First-principles data

Compound, Space group, System, Method, Remark, Result
CuAuZr(11-20) slab, No. 187, 8.9 Å thick film, HISS, -, computed E_gap 0.0 eV
PtNi(11-20) slab, No. 156, 4.0 Å thick film, DFT-PBEsol, -, electron work function 5.0 eV
CuPt2SrSi2, No. 164, "arsenic replacing silicon (As_Si), 1-in-8 replacement", DFT-PBEsol, doubtful: it relaxed to a cell whose proportions differ from the given one's by over 8%, substitution energy E_sub 0.5 eV
Al3AgLa3Ge2, No. 157, "neutral aluminum vacancy (V_Al), 27-atom cell, μ_i = μ_i(pure element)", MACE-MPA-0 (machine-learned potential), -, ΔE_f 1.0 eV
Ti4TaC5(001) slab, No. 87, 6.5 Å thick film, DFT-r2SCAN, -, electron work function 4.0 eV
KNbO3 (potassium niobate), No. 38, -, r2SCAN+rVV10, -, computed largest E_g near the Fermi energy 2.402 eV; computed highest occupied to lowest unoccupied eigenvalue gap 2.402 eV
Al5CuHf, No. 123, "neutral hafnium vacancy (V_Hf), 28-atom cell, μ_i = μ_i(pure element)", PET-OMAD-S (machine-learned potential), -, ΔE_f 1.5 eV
Pt2AuZn7, P3m1, "Ni substituting for Pt (8-fold site), 1 in 6", r2SCAN-L, -, density of states N(E) averaged over approximately E_F ± 0.4 eV 0.321 states/eV per atom
In8Ga2As3PSb6, No. 6, -, DFT-r2SCAN, -, heat of formation -0.3 eV/atom
BiInAg(110) slab, No. 216, 9.6 Å thick film, DFT (LDA), -, electron work function 4.4 eV
SnGe5Si8, No. 44, "carbon replacing germanium (C_Ge) (site 3 of 5), 1-in-10 replacement", DFT-r2SCAN, -, a 3.888 angstrom; b lattice parameter 3.906 angstrom; cell length c 38.60 angstrom; average distance from the dopant site to its 4 nearest neighbors 2.053 angstrom; relative change in mean atomic volume -4.452 %
IrSb, P63/mmc, "Pt substituting for Ir, 1 in 24", DFT-PBEsol, -, density of states N(E) averaged over approximately E_F ± 0.4 eV 0.482 states/eV per atom
GaZnTi2, No. 123, "neutral antisite gallium on the zinc sublattice (Ga_Zn), 32 atoms/cell", r2SCAN+D3(BJ)-ATM, -, density of states N(E) averaged over approximately E_F ± 0.4 eV 0.766 states/eV per atom
stannite-type HgCu2SiTe4, -, "bismuth replacing mercury (Bi_Hg), 1-in-5 replacement", r2SCAN+D3(BJ), doubtful: it includes the strain energy of another functional's geometry, substitution energy E_sub 1.2 eV
TaZrC2(010) slab, No. 59, 9.1 Å thick film, DFT-r2SCAN, -, electron work function 3.5 eV
GeTe (germanium telluride), No. 156, "2D slab, 2-layer stack", r2SCAN+rVV10, -, cleaving energy 0.3 J m⁻²
InSr2Ba, No. 99, -, HISS+SOC, -, computed E_gap 0.0 eV
Zn2Cd3SeTe4, No. 160, -, PET-MAD-S 1.6 (machine-learned potential), -, heat of formation -0.6 eV/atom
CaH2F4, No. 70, -, MS-B86bl, doubtful: it includes the strain energy of another functional's geometry, heat of formation -2.4 eV/atom
L12 SnPd3, No. 221, "manganese replacing palladium (Mn_Pd), 1-in-24 replacement", DFT-HSE06, -, computed highest occupied to lowest unoccupied eigenvalue gap 0.000 eV; maximum atom-resolved spin moment 4.493 μ_B
InIr2Sr2Si, No. 99, "neutral antisite iridium on the indium sublattice (Ir_In), 24 atoms/cell", r2SCAN+SOC, "doubtful: the average over energy may be far from the value at the Fermi level itself, and can even change the other way", density of states N(E) averaged over approximately E_F ± 0.4 eV 0.438 states/eV per atom
SnPt3Ca2, No. 166, "aluminum replacing platinum (Al_Pt), 1-in-12 replacement", DFT-HSE06, -, density of states N(E) averaged over approximately E_F ± 0.4 eV 0.371 states/eV per atom
Pd6Y2P3, No. 157, -, r2SCAN+SOC, -, density of states N(E) averaged over approximately E_F ± 0.4 eV 0.415 states/eV per atom
Bi2O2Te, I4/mmm, "Pt substituting for Bi, 1 in 10", DFT-r2SCAN, -, substitution energy E_sub 1.0 eV